Computed values

[HSE06@PBE] hafnium zirconium sulfide Hf3Zr2S10 [C2/m, #12]: calculated smallest direct gap = 1.860 eV